Calculated properties

[HISS] AgAlZr, (100)-oriented slab, about 11 Å thick: N(E) within ~0.2 eV of EF = 0.532 states/eV per atom
[SG4] Y3PtGa3Sn2 [P-62m]: N(E) within ~0.2 eV of EF = 0.463 states/eV per atom
[r2SCAN+D3(BJ)] β-GaSe [P63/mmc], Pt substituting for Ga, 1 in 16 (remark: doubtful: it includes the strain energy of another functional's geometry): substitutional energy = 2.1 eV
[PET-MAD-S 1.6+D3(BJ) (machine-learned potential)] Cs2NH5 [Cm], (010) surface, 10.9 Å film: surface energy γ = 0.2 J/m^2
[GGA-PBEsol] Zr2Ta2MoC5 [C2/m], neutral C interstitial, 30-atom cell: N(E) within ~0.4 eV of EF = 0.327 states/eV per atom
[HSE] Ge4Ru3W [R3, no. 146], neutral Ru monovacancy, 32-atom cell: N(E) within ~0.4 eV of EF = 0.408 states/eV per atom
[GGA-PBEsol] Ti4AuAg [P4/mmm], neutral Ti vacancy (next to 4 Au and 8 Ti), 24-atom cell, from the pure elements: E_f = 2.8 eV
[HSE] YAgS2 [P212121], Zr substituting for Y, 25% Zr: calculated widest band gap in the vicinity of the Fermi level = 1.549 eV, calculated energy gap between occupied and unoccupied states = 0.000 eV